We ran MS-PBEl on Fe4NiAl3 (space group Cmmm) (remark: doubtful: it includes the strain energy of another functional's geometry) and found that its energy of mixing from Fe5Al3 and Ni5Al3 in the Cmmm structure is 144.2 meV/atom.